DFT results

At the r2SCAN with HSE06 band edges level, Bi on Zn's site in zinc-blende ZnS (space group F-43m) (remark: a further charge may be stable) shows a maximum stable charge state, q_max of 1 e and a lowest thermodynamically stable charge state of -1 e.
At the HSE level, Zr incorporated on the Al sublattice in ordered Ga0.5Al0.5Sb (space group P-4m2) (alloy with an ordered atomic arrangement) (remark: this method missed its lab check) shows a maximum stable charge state, q_max of 1 e and a lowest thermodynamically stable charge state of 0.00 e.
According to DD-RSH-CAM, vanadium incorporated on the Li sublattice in trigonal LiNbO3 (remark: a further charge may be stable; this method missed its lab check) has a maximum stable charge state, q_max of 4 e.
According to HSE, Ce incorporated on the Ga sublattice in ordered Ga0.125Al0.875N (space group Cm) (alloy with an ordered atomic arrangement) (remark: not checked against measurements) has a maximum stable charge state, q_max of 1 e and a lowest thermodynamically stable charge state of 0.00 e.
At the r2SCAN with HSE06 band edges level, Sb incorporated on the Se sublattice in ordered Mg0.25Zn0.75Se (space group P-43m) (alloy with an ordered atomic arrangement) (remark: a charge may not be stable; a further charge may be stable; this method missed its lab check) shows a maximum stable charge state, q_max of 4 e.
At the HSE level, an Ag interstitial in ordered Mg0.5Zn0.5O (space group Pmc21) (alloy with an ordered atomic arrangement) (remark: a lower state may be missing; this method missed its lab check) shows a maximum stable charge state, q_max of 2 e and a lowest thermodynamically stable charge state of 0.00 e.
According to r2SCAN with HSE06 band edges, Cd incorporated on the Al sublattice in ordered In0.25Al0.75As (space group P-43m) (alloy with an ordered atomic arrangement) (remark: this method missed its lab check) has a maximum stable charge state, q_max of 0.00 e and a lowest thermodynamically stable charge state of -1 e.
According to r2SCAN with HSE06 band edges, Hf on Ga's site in Ga3AlP4 (space group P-43m) (an ordered alloy) (remark: a further charge may be stable; this method missed its lab check) has a maximum stable charge state, q_max of 1 e and a lowest thermodynamically stable charge state of 0.00 e.
At the DD-RSH-CAM level, Au on Hf's site in HfZrO4 (space group P21) (an ordered alloy) shows a maximum stable charge state, q_max of 1 e and a lowest thermodynamically stable charge state of -3 e.
According to r2SCAN+rVV10 with HSE06 band edges, Sr on Al's site in In3AlAs4 (space group P-43m) (an ordered alloy) (remark: a further charge may be stable; this method missed its lab check) has a maximum stable charge state, q_max of 0.00 e and a lowest thermodynamically stable charge state of -1 e.
At the DD-RSH-CAM level, B incorporated on the Sb sublattice in stibnite Sb2S3 (Wyckoff position 4c, coordinated by 6 S at an average distance of 2.84 Å) (remark: a further charge may be stable) shows a maximum stable charge state, q_max of 0.00 e.
According to DD-RSH-CAM, Pt incorporated on the In sublattice in ordered In0.5Al0.5P (space group P-4m2) has a maximum stable charge state, q_max of 1 e and a lowest thermodynamically stable charge state of -2 e.
At the r2SCAN with HSE06 band edges level, Fe on Al's site in CuAu-ordered GaAlAs2 (space group P-4m2) (an ordered alloy) (remark: this method missed its lab check) shows a maximum stable charge state, q_max of 0.00 e and a lowest thermodynamically stable charge state of -1 e.
At the DD-RSH-CAM level, a H interstitial in ordered Mg0.5Zn0.5Se (space group P-4m2) (alloy with an ordered atomic arrangement) (remark: a lower state may be missing; this method missed its lab check) shows a maximum stable charge state, q_max of 1 e and a lowest thermodynamically stable charge state of -1 e.
According to HSE, Ag on Al's site in YAl3N4 (space group Cm) (an ordered alloy, on the 2a site with 4 N neighbours at a mean 1.96 Å) (remark: the carriers may be the host's own; a charge may not be stable) has a maximum stable charge state, q_max of 4 e.
At the DD-RSH-CAM level, Al on Zr's site in ZrO2 (space group P42/nmc) (remark: this method missed its lab check) shows a maximum stable charge state, q_max of 3 e and a lowest thermodynamically stable charge state of -1 e.
According to DD-RSH-CAM, Fe on Si's site in HfSiO4 (space group I41/amd) (remark: a further charge may be stable; this method missed its lab check) has a maximum stable charge state, q_max of 2 e.
According to HSE, Ca incorporated on the W sublattice in 2H-WSe2 (remark: a further charge may be stable) has a maximum stable charge state, q_max of 0.00 e.
At the DD-RSH-CAM level, Ta incorporated on the Al sublattice in ordered Ga0.25Al0.75P (space group P-43m) (alloy with an ordered atomic arrangement) shows a maximum stable charge state, q_max of 2 e and a lowest thermodynamically stable charge state of 0.00 e.
At the HSE level, Ir incorporated on the Y sublattice in Y3Al5O12 garnet (remark: a charge may not be stable; the carriers may be the host's own) shows a maximum stable charge state, q_max of 3 e.
At the r2SCAN with HSE06 band edges level, vanadium incorporated on the Al sublattice in ordered Sc0.125Al0.875N (space group Cm) (ordered alloy, Wyckoff position 2a, coordinated by 4 N at an average distance of 1.91 Å) (remark: this method missed its lab check) shows a maximum stable charge state, q_max of 2 e.
At the HSE level, a Zn interstitial in ordered AlSb0.75As0.25 (space group P-43m) (alloy with an ordered atomic arrangement) (remark: a further charge may be stable; a charge may not be stable; a lower state may be missing; this method missed its lab check) shows a maximum stable charge state, q_max of 2 e.
According to DD-RSH-CAM, interstitial Ag in rhombohedral Bi2Te3 (space group R-3m) (remark: a lower state may be missing; this method missed its lab check) has a maximum stable charge state, q_max of 1 e and a lowest thermodynamically stable charge state of 0.00 e.
At the HSE level, vanadium incorporated on the Si sublattice in zinc blende Ge0.5Si0.5 (space group F-43m) (remark: this method missed its lab check) shows a maximum stable charge state, q_max of 0.00 e and a lowest thermodynamically stable charge state of -1 e.
According to DD-RSH-CAM, C on S's site in Zn4SeS3 (space group P-43m) (an ordered alloy) (remark: a charge may not be stable; a further charge may be stable) has a maximum stable charge state, q_max of 4 e.
At the HSE level, Bi incorporated on the Mo sublattice in 2H-MoSe2 (remark: a charge may not be stable; this method missed its lab check) shows a maximum stable charge state, q_max of 1 e and a lowest thermodynamically stable charge state of -2 e.